Task: estimate the r2SCAN+U+rVV10 result for KTl2TiCl6 in P-1.
Answer: Ti local moment 0.83 μB

Q: What does r²SCAN give for CaNi5As3 in Cmcm?
A: The resistivity–mean free path product along the worst axis is 32.3 ×10⁻¹⁶ Ω m².